YbCuBi (P63/mmc)
functional: r²SCAN
mean Bader charge (Yb): 1.38 e
mean Bader charge (Cu): -0.30 e
mean Bader charge (Bi): -1.08 e

In4Pd4Ca3 (Immm)
functional: r²SCAN
mean Bader charge (Ca): 1.40 e
mean Bader charge (Pd): -1.14 e
mean Bader charge (In): 0.09 e

scandium sesquiselenide (Sc2Se3) (Fddd)
functional: r²SCAN
mean Bader charge (Sc): 1.80 e
mean Bader charge (Se): -1.20 e

Al5Ag6 (P-1)
functional: r²SCAN
mean Bader charge (Ag): -0.69 e
mean Bader charge (Al): 0.83 e